Calculated properties

r2SCAN+SOC gives Sc substituting for Nb in Nb2Zn3Ga (space group R-3m) (1 in 8) an energy of substitution of -0.08 eV.
WC predicts that K substituting for Rb (site 1 of 2) in RbSe (space group P31m) (substituted fraction x = 1/18) (remark: doubtful: it includes the strain energy of another functional's geometry) has an energy of substitution of 0.00 eV.
HSE predicts that Ca_Ba (6-fold site) in palmierite-type Ba3Nb2O8 (site fraction 1/12) has an energy of substitution of 0.55 eV.
AM05 predicts that Cl_S (next to 1 Ag, 2 Y and 1 Zr) in orthorhombic YAgZrS4 (space group Imma) (site fraction 1/16) (remark: doubtful: it includes the strain energy of another functional's geometry) has an energy of substitution of -0.58 eV.
HSE gives P_As in rhombohedral Ba2Pt6GeAs (space group R-3m) (site fraction 1/4) an energy of substitution of -0.72 eV.
GGA-PBEsol gives Se_O (next to 1 Ge and 1 Si) in monoclinic GeSiN2O (space group Pc) (site fraction 1/8) (remark: doubtful: the cell isn't fully relaxed) an energy of substitution of 4.74 eV.
r²SCAN predicts that Hg_Au in monoclinic LiAuP2 (space group C2/m) (site fraction 1/12) (remark: doubtful) has an energy of substitution of 0.80 eV.
HSE predicts that Ta_V (site 2 of 2) in orthorhombic NbV4B6 (space group Cmmm) (site fraction 1/16) (remark: doubtful: it includes the strain energy of another functional's geometry) has an energy of substitution of 0.35 eV.
HSE predicts that Te_Se (site 6 of 6) in trigonal TiMo2Se6 (space group P3m1) (site fraction 1/24) (remark: doubtful: it includes the strain energy of another functional's geometry) has an energy of substitution of 0.61 eV.
GGA-PBEsol predicts that Zn substituting for Ga in CaRh2GaSi (space group P4/nmm) (1 in 6) (remark: doubtful: it relaxed to a cell whose proportions differ from the given one's by over 8%) has an energy of substitution of 0.52 eV.
r2SCAN+rVV10 predicts that Se_Al in Rh2O3(II)-type Al2O3 (site fraction 1/16) (remark: doubtful: it includes the strain energy of another functional's geometry) has an energy of substitution of 10.29 eV.
LDA gives Pt_Sn in stannite Cu2CdSnS4 (space group I-42m) (site fraction 1/5) (remark: doubtful: it includes the strain energy of another functional's geometry) an energy of substitution of 1.70 eV.
OFR2 predicts that Cu_Zn in hexagonal La6CoZn2 (space group P-62m) (site fraction 1/6) (remark: doubtful: it includes the strain energy of another functional's geometry) has an energy of substitution of 0.43 eV.
GGA-PBEsol gives Pb_In (site 3 of 3) in trigonal ordered Sc0.125In0.375Al0.5N (space group P3m1) (site fraction 1/9) an energy of substitution of 2.18 eV.
HSE predicts that Sc_Hf in hexagonal HfPdSn (space group P63mc) (site fraction 1/12) has an energy of substitution of -0.77 eV.
r²SCAN predicts that Ta substituting for Nb (next to 4 Ge, 4 Nb, 4 Ni and 1 Si) in Nb2Ni2GeSi (space group P4mm) (1 in 8) has an energy of substitution of 0.25 eV.